DFT results

Within r2SCAN+rVV10, CaMg2As2 (P-3m1, No. 164) is found to have a calculated smallest valence-to-conduction band separation at the same k-point of 2.35 eV.

Within HSE06 hybrid DFT, PbGe2Se3 (Ama2, No. 40) is found to have a calculated smallest valence-to-conduction band separation at the same k-point of 1.33 eV.

SrMgAsH (P3m1, No. 156) was studied in HSE06 hybrid DFT, where its calculated smallest valence-to-conduction band separation at the same k-point equals 2.99 eV, its ρ equals 3.84 g/cm³ and its energy relative to the most stable decomposition products equals 27 meV/atom.

K2WO4 (C2/m, No. 12) was studied in HSE06 hybrid DFT, where its calculated smallest valence-to-conduction band separation at the same k-point equals 6.40 eV.

Within HSE06 hybrid DFT, AgSc(CO3)2 (R-3) is found to have a calculated smallest valence-to-conduction band separation at the same k-point of 5.00 eV.

Sr2VN3 (C2/c) was studied in HSE06 hybrid DFT, where its calculated smallest valence-to-conduction band separation at the same k-point equals 2.55 eV.

Within HSE06 hybrid DFT, LiGaBr4 (Cmcm, No. 63) is found to have a calculated smallest valence-to-conduction band separation at the same k-point of 4.03 eV.

KZn2(BO3)Cl2 (R32, No. 155) was studied in HSE06 hybrid DFT, where its calculated smallest valence-to-conduction band separation at the same k-point equals 5.96 eV.

Li4FeAs2 (Pma2, No. 28) was studied in HSE06 hybrid DFT, where its calculated smallest valence-to-conduction band separation at the same k-point equals 1.62 eV and its ρ equals 3.57 g/cm³.

Sr2Re3O12Cl (P-1, No. 2) was studied in HSE06 hybrid DFT, where its calculated smallest valence-to-conduction band separation at the same k-point equals 4.88 eV.

CsBr2Cl (Pnma) was studied in HSE06 hybrid DFT, where its calculated smallest valence-to-conduction band separation at the same k-point equals 3.57 eV.

Li2Be(CN2)2 (I-42d, No. 122) was studied in HSE06 hybrid DFT, where its calculated smallest valence-to-conduction band separation at the same k-point equals 5.58 eV, its ρ equals 1.54 g/cm³ and its energy relative to the most stable decomposition products equals 11 meV/atom.

LiAlH4 (I-4) was studied in HSE06 hybrid DFT, where its calculated smallest valence-to-conduction band separation at the same k-point equals 6.96 eV.

Within r2SCAN meta-GGA, CsAgTe (P63/mmc, No. 194) is found to have a calculated smallest valence-to-conduction band separation at the same k-point of 0.97 eV.

elpasolite-type K2NaGaF6 (Fm-3m, No. 225) was studied in r2SCAN meta-GGA, where its calculated smallest valence-to-conduction band separation at the same k-point equals 7.32 eV.

KB5C (Pnma, No. 62) was studied in HSE06 hybrid DFT, where its calculated smallest valence-to-conduction band separation at the same k-point equals 1.88 eV.

RhVO4 (I41md, No. 109) was studied in HSE06 hybrid DFT, where its calculated smallest valence-to-conduction band separation at the same k-point equals 1.37 eV.

ScAlN2 (P3m1) was studied in r2SCAN meta-GGA, where its calculated smallest valence-to-conduction band separation at the same k-point equals 3.75 eV.

Sr(HF2)F (P4/nmm) was studied in HSE06 hybrid DFT, where its calculated smallest valence-to-conduction band separation at the same k-point equals 9.37 eV.

KCu3Se2 (P-3m1, No. 164) was studied in HSE06 hybrid DFT, where its calculated smallest valence-to-conduction band separation at the same k-point equals 2.45 eV.

Within HSE06 hybrid DFT, KAlBr4 (I41/a, No. 88) is found to have a calculated smallest valence-to-conduction band separation at the same k-point of 5.28 eV.

FeSbS (P21/c) was studied in HSE06 hybrid DFT, where its calculated smallest valence-to-conduction band separation at the same k-point equals 1.66 eV.

Within HSE06 hybrid DFT, Sc2Zr4O2Se9 (C2/m, No. 12) is found to have a calculated smallest valence-to-conduction band separation at the same k-point of 1.40 eV.

Within HSE06 hybrid DFT, CsPN2 (Cmce, No. 64) is found to have a calculated smallest valence-to-conduction band separation at the same k-point of 4.06 eV.